Crystal	Symmetry	Case	Functional	Isotropic ¹⁷O hyperfine coupling a [MHz]	Axial ¹⁷O hyperfine coupling b (A∥ = a + 2b) [MHz]	Quadrupole coupling eQVzz/h of ¹⁷O [MHz]	Net spin on the atom (in its Voronoi cell) [electrons]	Net s spin on the atom (in its PAW sphere) [electrons]	Net p spin on the atom (in its PAW sphere) [electrons]
wurtzite ZnO	P63mc	vanadium (V, which isn't a vacancy) on Zn's site, charge +1, spin 1, about C3v symmetry, nucleus: O with 1 V at 1.92 Å and 3 Zn at 2.02 Å, 1.92 Å from the atom with the most spin	HSE06	2.61	2.11	0.06	0.034	-0.001	0.009